AlH$_{6}$O$_{12}$U$_{3}$ [No. 148] by PBEsol+U -> IR intensity of the strongest mode 5732 km/mol per formula unit, volume-normalized sum of all IR mode intensities 100.24 km/mol per Å³, fraction of the total IR intensity in the strongest line 23 %, frequency of the highest optical mode at q = 0 neglecting LO–TO splitting 3304 cm^-1